Computed values

When Li3PrSb2 in P-3m1 is calculated with DFT-r2SCAN, the mean atomic volume is 22.8 Å³/atom.
We ran DFT-PBEsol on substitutional indium on the aluminum site (In_Al) in Ca2PdAl3 in #166 (1 in 12) and found that its N(E) within ~0.4 eV of E_F is 0.487 states/eV per atom.
When a sheet of Hf2VSnSe8 in P2/m (1 layer) is calculated with HSE06+D3(BJ) (remark: not the ground state; doubtful: the cells may differ in a second way, such as a distortion that only some of them made, so their differences needn't come from the stated change), the calculated E_g is 0.50 eV.
We ran DFT-r2SCAN on substitutional scandium on the zirconium site (Sc_Zr) in MgZrRhCu in #216 (1 in 8) and found that its ΔE_sub is -0.23 eV.